Task: estimate the r2SCAN+rVV10 result for the etch step (*Ge)3Ge(OCH3) + H2O(g) → (*Ge)2Ge(OCH3)(OH) + *GeH (H2O breaking the Ge-Ge back bond) on hydrogen-terminated germanium (111) with one Ge-H bond per top-layer atom (simulation box with 1.25 nm² in-plane area) (remark: this method missed its lab check on barriers).
Answer: activation barrier relative to the adsorbed reactants 2.07 eV, ΔE‡ measured from the separated reactants 1.72 eV and E$_a$ (reverse) 1.00 eV

Task: estimate the r2SCAN+rVV10 result for the etch step (*O)2SiF2 + HF(g) → (*O)SiF3 + *OH (HF breaking the Si-O back bond, with a neighbouring group of the surface as the proton's relay; once the site has reacted with 1 HF) on α-quartz SiO2(10-10) with 7.6 vicinal silanols per nm² (1.31 nm² cell) (remark: this method missed its lab check on barriers).
Answer: activation barrier relative to the adsorbed reactants 1.21 eV, ΔE‡ measured from the separated reactants 0.46 eV and E$_a$ (reverse) 0.98 eV

Q: What does HSE06-D3(BJ)//r2SCAN+rVV10 give for the reaction H* + H* → H2(g) (recombinative desorption) at two neighbouring rebonded atoms at a step's foot (Si-H and Ge-H) on stepped Si(001)-(2×1) with rebonded SB steps, Cl-terminated except at the reaction site (slab model with a 4.73 nm² lateral cell) (remark: r2SCAN+rVV10 missed its lab check on barriers)?
A: The E$_a$ is 2.00 eV, the reverse activation barrier measured from the adsorbed final state is 0.03 eV and the overall barrier height, largest energy difference between any state and a later, higher one, counting desorption is 2.05 eV.

Task: estimate the RPBE//r2SCAN+rVV10 result for the reaction Bi (adatom) + Si (top layer) → Bi (top layer) + Si (adatom) (an adatom's exchange into the top layer) on adsorbate-free Si$_{0.75}$Ge$_{0.25}$(001)-(2×1) with its in-plane lattice constrained to that of Si (−1.0%) (slab model with a 2.36 nm² lateral cell) (remark: not checked against measurements; one random arrangement of the alloy).
Answer: E$_a$ 1.28 eV and energy barrier of the reverse step 1.24 eV

Task: estimate the r2SCAN+rVV10 result for the reaction CH3* + H* → CH4(g) (recombinative desorption) at two neighbouring top atoms (C-CH3 and C-H) on diamond(111) with H covering the rest of the surface (simulation box cross-sectional area: 0.88 nm2) (remark: this method missed its lab check on barriers; a spin crossing wasn't calculated).
Answer: E$_a$ 3.61 eV

Q: What does ωB97M-V//r2SCAN+rVV10 give for the reaction Si2H6(g) → SiH3* + SiH3* (dissociative adsorption; SiH3 goes to the In atom and SiH3 to the P atom) at two bonded surface atoms (bare In and bare P) on bare A face of InP(111) reconstructed with 2×2 periodicity (slab model with a 1.80 nm² lateral cell) (remark: r2SCAN+rVV10 missed its lab check on barriers)?
A: The activation barrier relative to the adsorbed state is 1.58 eV, the apparent barrier referenced to separated reactants is 1.08 eV, the energy barrier of the reverse step is 1.66 eV and the overall energy barrier (largest rise from any state to a later one) is 1.58 eV.

Q: What does HSE06-D3(BJ)//r2SCAN+rVV10 give for the reaction Ga(CH3)3(g) + H* → Ga(CH3)2* + CH4(g) (exchange with a surface group; the two bonds swap partners) at a surface Sn atom next to Ge on H-covered Ge(001)-2×1 (2.56 nm² cell) (remark: not checked against measurements)?
A: The activation barrier relative to the adsorbed state is 0.82 eV, the apparent barrier referenced to separated reactants is 0.16 eV, the reverse activation barrier measured from the adsorbed final state is 1.71 eV and the overall barrier height, largest energy difference between any state and a later, higher one, counting desorption is 0.82 eV.

Q: What does HSE06-D3(BJ)//r2SCAN+rVV10 with a ωB97M-V cluster correction give for the etch step (*N)2SiF2 + H2O(g) → (*N)SiF2(OH) + *NH (H2O breaking the Si-N back bond; once the site has reacted with 1 HF) on (10-10)-oriented β-Si$_3$N$_4$ covered by NH$_2$ and NH species at respective areal densities of 4.5 and 4.5 per nm² (simulation box with 1.32 nm² in-plane area) (remark: r2SCAN+rVV10 missed its lab check on barriers; a lower path may exist)?
A: The activation barrier relative to the adsorbed reactants is 2.15 eV, the ΔE‡ measured from the separated reactants is 1.47 eV and the E$_a$ (reverse) is 1.85 eV.

Q: What does rev-vdW-DF2 on r2SCAN+rVV10 geometries give for the reaction Sn-O + NH3 → Sn-NH2 + H-O of one molecule with one Sn-O bond in non-crystalline SnO$_2$ (representative scissile bond of 2.07 Å, attacked Sn center 5-fold coordinated by O, departing O 3-fold by Sn, angled 113° and 128° from that bond) (remark: barely checked against measurements; a learned potential made the glass; other bonds change too; probably about 0.2 eV too low, to judge by coupled cluster on molecules; the search is unsure in glasses with a metal; includes the molecule's move from another atom, where it may react more easily; the attacked bond doesn't fully break)?
A: The ΔE‡ relative to the molecule's lowest minimum beside the bond is 1.50 eV.

Task: estimate the r2SCAN+rVV10 result for the etch step *AlF + *O + HF(g) + H2O(g) → *AlF-F + *O-H + H2O(g) (HF splitting its H-F bond over AlF and O, with H2O as the proton's relay) on amorphous Al$_2$O$_3$ with a surface F coverage of 7.2 nm⁻² (one Al at the site, pre-reaction Al–F 1.78 Å, Al–O 1.80/1.88/1.88/1.88 Å, 1.11 nm² supercell) (remark: not checked against measurements; a barrierless path may exist; a higher saddle may lie on the way; a lower path may exist; a surface atom is also pulled from its site; one patch of a glass that a learned potential made; one site of one small amorphous model; the saddle covers only a later part of the step; the surface is metastable, as it has a lower form).
Answer: energy barrier measured from the path's initial state 0.34 eV, ΔE‡ measured from the separated reactants -2.37 eV and overall activation barrier including desorption (largest uphill energy difference from any state to a later one) 1.31 eV

Q: What does rev-vdW-DF2//r2SCAN+rVV10 give for the reaction WF5* → WF4* + F* (further dissociation; following WF6 → WF5* + F*; the grafted W is bonded to two O of the surface) on bare (-111) surface of monoclinic HfO$_2$ (slab model with a 1.31 nm² lateral cell) (remark: not checked against measurements; the saddle may be that of another motion)?
A: The E$_a$ is 0.22 eV, the energy barrier of the reverse step is 1.00 eV and the overall energy barrier (largest rise from any state to a later one) is 0.22 eV.

Task: estimate the ωB97M-V//r2SCAN+rVV10 result for the ligand transfer F* + SiBr4 → Br* + SiFBr3, which hands Br to a top Al atom (originally bonded to 4 F and 2 O) on amorphous AlOF (1.39 nm² cell) (remark: r2SCAN+rVV10 missed its lab check on barriers; a lower path may exist; one site of one small amorphous model; the barrier may be largely the molecule's release from another site; the starting site has a lower form).
Answer: activation barrier relative to the adsorbed state 1.34 eV, energy of the TS referenced to the separated reactants 0.66 eV and reverse reaction barrier with the products still adsorbed 0.79 eV

Task: estimate the rev-vdW-DF2//r2SCAN+rVV10 result for the reaction NH2(g) + H* → NH3(g) (abstraction by a radical) at a surface N atom on H-covered GaN(000-1) (H on three top atoms in four, 1.05 nm² cell) (remark: r2SCAN+rVV10 missed its lab check on barriers).
Answer: activation barrier relative to the adsorbed state 0.19 eV, apparent barrier referenced to separated reactants -0.25 eV, reverse activation barrier measured from the adsorbed final state 0.40 eV and overall barrier height, largest energy difference between any state and a later, higher one, counting desorption 0.44 eV

Q: What does RPBE//r2SCAN+rVV10 give for the etch step (*Si)SiF3 + HF(g) + NH3(g) → *SiH + NH3(g) + SiF4(g) (HF breaking the last Si-Si back bond, with NH3 as the proton's relay; once the site has reacted with 2 HF) on (2×1) Si(100) with H on every dimer atom, one each (periodic surface cell, 1.18 nm² in area) (remark: r2SCAN+rVV10 missed its lab check on barriers; a higher saddle may lie on the way)?
A: The activation barrier relative to the adsorbed state is 0.90 eV.

Task: estimate the rev-vdW-DF2//r2SCAN+rVV10 result for the reaction SbH3(g) → SbH2* + H* (dissociative adsorption; SbH2 goes to the Ga atom and H to the P atom) at two bonded surface atoms (bare Ga and bare P) on clean GaP(110) slab (simulation box cross-sectional area: 1.25 nm2) (remark: r2SCAN+rVV10 missed its lab check on barriers).
Answer: energy barrier relative to the adsorbed reactants 0.98 eV, E(TS) − E(separated reactants) 0.33 eV and E$_a$ (reverse) 1.39 eV

Task: estimate the rev-vdW-DF2//r2SCAN+rVV10 result for the ligand transfer O* + SOF2 → O-SOF* + F*, which hands F to a top Mg atom (originally bonded to 5 O) on bare MgO(100) (1.41 nm² cell) (remark: not checked against measurements; other bonds change too; the saddle may be that of another motion).
Answer: activation barrier relative to the adsorbed state 1.40 eV and energy of the TS referenced to the separated reactants -0.12 eV

Q: What does r2SCAN+rVV10 give for the reaction InMe3 → InMe2* + Me* (dissociative adsorption) on bare (001) surface of monoclinic WO$_3$ (slab model with a 1.08 nm² lateral cell) (remark: this method missed its lab check on barriers; a higher saddle may lie on the way; a lower path may exist; the saddle covers only a later part of the step)?
A: The activation barrier from the start of the path is 0.24 eV, the apparent barrier referenced to separated reactants is -0.86 eV and the overall energy barrier (largest rise from any state to a later one) is 0.24 eV.

Task: estimate the rev-vdW-DF2//r2SCAN+rVV10 result for the reaction In(CH3)3(g) + H* → In(CH3)2* + CH4(g) (exchange with a surface group; the molecule's C atom bonds to the surface group's H atom, and the rest of the molecule stays on the surface) at a surface N atom on hydrogen-terminated InN(000-1) surface (fractional H surface coverage 0.75, slab supercell with 1.30 nm² surface area per side) (remark: not checked against measurements).
Answer: activation barrier relative to the adsorbed state 1.29 eV, apparent barrier referenced to separated reactants -0.22 eV and reverse activation barrier measured from the adsorbed final state 0.61 eV

Q: What does r2SCAN+rVV10 give for the ligand transfer F* + HCl → Cl* + HF, which hands Cl to a top Ca atom (originally bonded to 7 F) on (111) facet of CaF$_2$ (periodic surface cell, 1.52 nm² in area) (remark: this method missed its lab check on barriers; a higher saddle may lie on the way)?
A: The activation barrier relative to the adsorbed state is 0.10 eV, the energy of the TS referenced to the separated reactants is -0.35 eV and the reverse reaction barrier with the products still adsorbed is 0.30 eV.

Q: What does RPBE//r2SCAN+rVV10 give for the reaction Zr(NMe2)4 → Zr(NMe2)3* + NMe2* (dissociative adsorption) on bare TiN(100) (1.16 nm² cell) (remark: r2SCAN+rVV10 missed its lab check on barriers; crowded by its periodic images; its electronic state is in doubt)?
A: The activation barrier relative to the adsorbed state is 1.23 eV, the apparent barrier referenced to separated reactants is 1.79 eV, the energy barrier of the reverse step is 0.87 eV and the overall energy barrier (largest rise from any state to a later one) is 1.79 eV.

Q: What does RPBE//r2SCAN+rVV10 give for the etch step CH3F(g) → CH3 (on 2 Ag) + F (on 3 Ag) (CH3F breaking its C-F bond) on Ag (111) surface, no adsorbates (periodic surface cell, 1.15 nm² in area) (remark: not checked against measurements)?
A: The activation barrier relative to the adsorbed state is 1.63 eV, the energy of the TS referenced to the separated reactants is 1.79 eV, the E$_b$,rev is 0.79 eV and the overall barrier (largest rise from any state to a later one) is 1.79 eV.

Task: estimate the HSE06-D3(BJ)//r2SCAN+rVV10 result for the reaction C2H5* + H* → C2H6(g) (recombinative desorption) at two top atoms that face each other across a trough (Al-C2H5 and As-H) on otherwise bare AlAs(110) (slab model with a 1.36 nm² lateral cell) (remark: r2SCAN+rVV10 missed its lab check on barriers).
Answer: E$_a$ 0.98 eV and reverse activation barrier measured from the adsorbed final state 1.70 eV

Task: estimate the RPBE//r2SCAN+rVV10 result for the reaction In (adatom) + Si (top layer) → In (top layer) + Si (adatom) (an adatom's exchange into the top layer) on biaxially strained (+3.0%) clean Si(001)-(2×1) (slab model with a 2.51 nm² lateral cell) (remark: not checked against measurements; a bare dimer is flat rather than buckled in some state; a structure isn't fully relaxed; its electronic state is in doubt; on this stretched face a flat dimer may be lower).
Answer: E$_a$ 1.94 eV and energy barrier of the reverse step 0.98 eV

Q: What does RPBE//r2SCAN+rVV10 give for the etch step *La + *OH + HF(g) → *La-F + H2O(g) (HF turning OH into H2O) on hydroxylated hexagonal La2O3(0001), with 10.0 OH per nm² (simulation box with 1.20 nm² in-plane area) (remark: not checked against measurements; a higher saddle may lie on the way; the saddle covers only a later part of the step; the surface has many forms, and lower ones may exist; the surface is metastable, as it has a lower form)?
A: The energy barrier measured from the path's initial state is 0.38 eV and the ΔE‡ measured from the separated reactants is -0.80 eV.